Calculated properties

Formula; System; Functional; Remark; Result
a-SiO2 slab with 4.1 surface OH per nm²; "reaction O-[C4H12NSi]* + Mo(NMe2)4 → O-Mo(NMe2)3* + [C4H12NSi]NMe2 (Mo(NMe2)4 = tetrakis(dimethylamido)molybdenum) at a full inhibitor layer of bis(dimethylamino)dimethylsilane (bound by SiMe2(NMe2)2 + H* → SiC4H12N* + C2H7N; 2.1 per nm²), less one molecule per cell,, 1.45 nm² supercell"; HSE06-D3(BJ)//r²SCAN+rVV10; "not checked against measurements; one patch of a glass that a learned potential made; the reference layer relaxed to a lower form; the slab has a lower form"; "ΔEr for forming the adsorbed products from the non-interacting reactants 0.27 eV; ΔE_rxn (separated reactants → separated products) 0.80 eV"
bare W(110); "MoO2Br2 adsorbed on a full inhibitor layer of bis(dimethylamino)dimethylsilane (bound by SiMe2(NMe2)2 → SiC4H12N* + C2H6N*; 1.3 per nm²), less one molecule per cell,, 1.48 nm² cell, gas at 10 Pa"; transition-state theory on optB88-vdW//r²SCAN+rVV10; "not checked against measurements; with estimated vibrations"; log10 θeq of the intact molecule at 400 °C, neglecting reactions 0.0
a-Si3N4 with 4.3 NH2/nm² and 4.3 NH/nm²; reaction Si(NCO)4 → SiC4N4O4* (in which the surface's Si-N bond parts), 1.16 nm² supercell; ωB97M-V//r²SCAN+rVV10; "not checked against measurements; its edge-sharing tetrahedra may be unusually reactive; one patch of a glass that a learned potential made; the reference surface relaxed to a lower form; the slab has a lower form; the surface rearranged as it relaxed"; ΔEr for forming the adsorbed products from the non-interacting reactants -2.02 eV
Cu2O(100) with 5.6 bridging OH per nm² (a model of copper's native oxide), carrying the product of Ru(cymene)(chd) → C16H21Ru* + H* (by C-H scission, and then H2O leaves to the gas, taking the surface's OH with it); reaction Ru(cymene)(C6H7)* + H2 → RuH(C6H7)(cymene·H)*, 1.43 nm² cell, gas at 10 Pa; transition-state theory on HSE06-D3(BJ)//r²SCAN+rVV10; "not checked against measurements; a lower path may exist; the precursor's own reaction is doubtful; with estimated vibrations"; log10 of the rate constant from the adsorbed state in s⁻¹ at 250 °C -4.2
bare cubic TaN(100), distorted; (benzene)(1,3-cyclohexadiene)ruthenium adsorbed, 1.54 nm² cell, gas at 10 Pa; transition-state theory on optB88-vdW//r²SCAN+rVV10; "not checked against measurements; a structure isn't fully relaxed; crowded by its periodic images; its electronic state is in doubt; the adsorbed molecule has a nearly broken bond; the ideal slab's distortion is peculiar to this cell"; log10 θeq of the intact molecule at 250 °C, neglecting reactions 0.0
bare Cu(111); "reaction HfCp(OMe)3 → Hf(C5H5)(OMe)2* + OMe* (HfCp(OMe)3 = (cyclopentadienyl)trimethoxohafnium) at a full inhibitor layer of butanethiol (bound by BuSH → C4H9S* + ½ H2; 6.1 per nm²), less one molecule per cell,, 1.48 nm² cell, gas at 10 Pa"; transition-state theory on optB88-vdW//r²SCAN+rVV10; "not checked against measurements; a product has no bond to the surface, and might desorb; includes a rearrangement of the surface; the inhibitors move aside, over an unknown barrier; the product can fall back, so it assumes a further step that takes 1 s; with estimated vibrations"; "log10 of the net turnover frequency in s⁻¹ at 150 °C, neglecting competing reactions -28.1; log10 of the net turnover frequency in s⁻¹ at 250 °C, neglecting competing reactions -25.2; log10 of the net turnover frequency in s⁻¹ at 350 °C, neglecting competing reactions -23.7"
amorphous HfO2 with 6.7 OH per nm²; "reaction O-H* + HfCl4 → O-HfCl3* + HCl at a full inhibitor layer of CF3C2H4SH (bound by CF3C2H4SH + OH* → C3H4SF3* + H2O; 3.3 per nm²), 1.19 nm² cell"; rev-vdW-DF2//r²SCAN+rVV10; "not checked against measurements; one patch of a glass that a learned potential made"; ΔEr for forming the adsorbed products from the non-interacting reactants -0.47 eV
a-Al2O3 slab with 7.2 surface OH per nm²; "MoOF4 adsorbed on a full inhibitor layer of acetylacetone (enol) (bound by Hacac + OH* → C5H7O2* + H2O; 3.6 per nm²), 1.11 nm² supercell"; r²SCAN+rVV10; "one patch of a glass that a learned potential made; the slab has a lower form"; "shortest molybdenum–carbon distance, from the molecule to an inhibitor 2.88 angstrom; Mo height of the precursor above the pristine layer's top heavy atom 0.7 angstrom; Q_Bader(adsorbate) -0.16 e"
bare TiN(100); "reaction [C6H5N]H* + MoO2(acac)2 → [C6H5N]MoO2(acac)* + Hacac (MoO2(acac)2 = bis(acetylacetonato)dioxomolybdenum) at a full inhibitor layer of aniline (bound by aniline → C6H6N* + ½ H2; 4.5 per nm²), less one molecule per cell,, 1.78 nm² cell"; r²SCAN+rVV10; not checked against measurements; "ΔEr for forming the adsorbed products from the non-interacting reactants -0.95 eV; ΔE_rxn (separated reactants → separated products) -0.95 eV"
bare Ru(0001); "bis(ethylcyclopentadienyl)ruthenium adsorbed on a full inhibitor layer of p-toluidine (bound by toluidine → C7H8N* + ½ H2; 1.9 per nm²), less one molecule per cell,, 1.57 nm² cell"; transition-state theory on r²SCAN+rVV10; "not checked against measurements; with estimated vibrations"; "Arrhenius parameter Ea of molecular desorption at 250 °C 2.61 eV; log10(ν_des / s⁻¹) for desorption of the intact molecule at 250 °C 18.5; log10(k_des/s⁻¹) for molecular desorption at 150 °C -12.7; log10(k_des/s⁻¹) for molecular desorption at 250 °C -6.7; log10(k_des/s⁻¹) for molecular desorption at 350 °C -2.7"
amorphous MoO3 with an OH density of 4.1 nm⁻², as a model of native Mo oxide; "reaction O-H* + Ru(tmm)(CO)3 → O-Ru(CO)3(tmm·H)* (Ru(tmm)(CO)3 = tricarbonyl(trimethylenemethane)ruthenium) at a full inhibitor layer of pyridine (bound by pyridine → C5H4N* + H*; 2.0 per nm²), less one molecule per cell,, 1.46 nm² supercell"; HSE06-D3(BJ)//r²SCAN+rVV10; "not checked against measurements; a structure isn't fully relaxed; from a constrained structure, not a true saddle; one patch of a glass that a learned potential made"; "ΔE‡ relative to the separated reactants 0.18 eV; energy barrier with respect to the adsorbed state 0.97 eV; shift of the transition-state energy by the inhibitor, inhibited less uninhibited surface, each at its best site 0.20 eV"
clean cobalt (0001) surface; "reaction [C2H3O2]* + HfCl4 → Cl* + [C2H3O2]HfCl3* at a full inhibitor layer of acetic acid (bound by AcOH → C2H3O2* + ½ H2; 6.8 per nm²), 1.47 nm² slab cell, gas phase at 10 Pa"; transition-state theory on r²SCAN+rVV10; "not checked against measurements; from a constrained structure, not a true saddle; the product can fall back, so it assumes a further step that takes 1 s; the top may be a constrained point on the way into the layer; with estimated vibrations"; log10 of the net turnover frequency in s⁻¹ at 150 °C, neglecting competing reactions 0.4